Calculated properties

LDA gives CuAu-ordered GaAlAs2 [P-4m2] a mean atomic volume of 22.6 Å3/atom.
PBEsol predicts that In3ScC3(11-20) surface [P-6m2] (9.5 Å thick film) has a specific surface energy of 0.35 J m-2.